Within RPA@r2SCAN, Hf2AlC (space group R3m) is found to have a formation energy of -0.71 eV per atom.